{"formula": "intermetallic CrAl2", "case": "(001) surface slab, t ≈ 12 Å, outermost Al atoms replaced with In", "xc": "r2SCAN", "N(E) within ~0.2 eV of E_F [states/eV per atom]": 0.407, "spin polarization near the Fermi level [%]": 6.67, "highest spin magnetic moment among all atomic sites [μB]": 3.559}
{"formula": "PbCd2Te3", "sg": "Cm", "xc": "HSE06", "calculated largest gap near E_F [eV]": 1.519, "calculated highest occupied to lowest unoccupied eigenvalue gap [eV]": 1.519}
{"formula": "Sn2Ge3Si7", "sg": "No. 6", "case": "point defect Ga_Ge (site 2 of 3), 1 out of 6", "xc": "LDA", "calculated highest occupied to lowest unoccupied eigenvalue gap [eV]": 0.000, "calculated largest gap near E_F [eV]": 0.204}
{"formula": "La5Si3O", "sg": "No. 193", "case": "point defect Cl_O, 1 out of 4", "xc": "LDA", "N(E) within ~0.4 eV of E_F [states/eV per atom]": 0.729}
{"formula": "Ga3AlN2As2", "sg": "Cm", "case": "(010) surface, 8.9 Å film", "xc": "HSE06", "conduction band minimum below the vacuum level [eV]": 4.1}
{"formula": "intermetallic La4Ag3Sn", "sg": "No. 139", "case": "point defect In_Sn, 1 out of 4", "xc": "r²SCAN+SOC", "N(E) within ~0.4 eV of E_F [states/eV per atom]": 0.978}
{"formula": "InGa2P2As", "sg": "P3m1", "case": "Se substituting for As (site 2 of 2), 1 in 6", "xc": "r²SCAN+D3(BJ)", "remark": "doubtful: it includes the strain energy of another functional's geometry", "ΔE_sub [eV]": 0.6}
{"formula": "CdZn2O3", "sg": "I-4m2", "case": "(100) surface, 8.3 Å film", "xc": "HSE06", "calculated band gap [eV]": 2.1}
{"formula": "Sr4SbBr5", "sg": "No. 12", "case": "(010) slab, 9.2-Å-thick slab", "xc": "HSE06", "average distance from each atom to its closest neighbor [Å]": 3.042, "vertical distance between the film's topmost and bottommost nuclei [Å]": 7.735, "minimum atomic pair distance r_min [Å]": 2.942}
{"formula": "BaPdNiZn", "sg": "R3m", "case": "(11-20) surface, 6.5 Å film", "xc": "r²SCAN+rVV10", "calculated band gap [eV]": 0.0}
{"formula": "hafnium tantalum vanadium carbide (HfTaVC2)", "sg": "No. 160", "case": "(11-20) slab, 7.8-Å-thick slab", "xc": "MACE-MPA-0 (machine-learned potential)", "surface energy σ [J/m2]": 2.3}
{"formula": "silver zinc indium selenide (AgZnInSe3)", "sg": "No. 8", "xc": "r2SCAN", "calculated band gap [eV]": 0.4}
{"formula": "strontium copper chromium arsenide (SrCuCrAs2)", "sg": "No. 119", "case": "(100) slab, 4.0-Å-thick slab", "xc": "r2SCAN", "average distance from each atom to its closest neighbor [Å]": 2.505, "vertical distance between the film's topmost and bottommost nuclei [Å]": 4.974, "minimum atomic pair distance r_min [Å]": 2.313}
{"formula": "intermetallic Pt5Pd", "sg": "No. 10", "xc": "PBEsol", "calculated band gap [eV]": 0.0}
{"formula": "calcium magnesium germanide (CaMgGe)", "sg": "No. 62", "case": "(100) slab, 11.1-Å-thick slab", "xc": "optB86b-vdW", "IP [eV]": 2.4}
{"formula": "cerium palladium silicide (CePd2Si2)", "sg": "No. 139", "case": "(100) slab, 4.1-Å-thick slab", "xc": "HSE06", "remark": "doubtful: it includes the strain energy of another functional's geometry", "surface energy σ [J/m2]": 1.5}
{"formula": "aluminum telluride (Al2Te5)", "sg": "No. 12", "case": "2D slab, 1L", "xc": "LDA", "calculated band gap [eV]": 1.3}
{"formula": "hafnium titanium silicide (HfTiSi)", "sg": "No. 189", "case": "(10-10) slab, 12.0-Å-thick slab", "xc": "PBEsol", "surface energy σ [J/m2]": 2.6}
{"formula": "MgBeZnTe3", "sg": "P3m1", "case": "(11-20) surface, 8.5 Å film", "xc": "HSE06", "surface energy σ [J/m2]": 0.3}
{"formula": "scandium zirconium phosphide (ScZrP2)", "sg": "No. 166", "case": "(11-20) slab, 7.4-Å-thick slab", "xc": "HSE06", "vacuum work function [eV]": 3.9}
{"formula": "Li4OsH6", "sg": "R-3c", "case": "Ru substituting for Os, 1 in 4", "xc": "B3LYP", "calculated largest gap near E_F [eV]": 4.332, "calculated highest occupied to lowest unoccupied eigenvalue gap [eV]": 4.332}
{"formula": "Ni3In", "sg": "P63/mmc", "case": "V substituting for Ni, 1 in 18", "xc": "PBEsol", "N(E) within ~0.4 eV of E_F [states/eV per atom]": 1.010, "net spin magnetisation per cell [μB]": 0.000, "highest spin magnetic moment among all atomic sites [μB]": 0.000}
{"formula": "Pu2ZnPd3", "sg": "R-3m", "xc": "SevenNet-0 (machine-learned potential)", "remark": "doubtful: it relaxed to a cell whose proportions differ from the given one's by over 8%", "formation enthalpy [eV/atom]": -0.3}
{"formula": "indium gold germanide (InAu7Ge2)", "sg": "No. 139", "case": "point defect Ni_Au (4-fold site), with 14.3% nickel", "xc": "r2SCAN", "remark": "doubtful", "lattice parameter c [Å]": 19.56}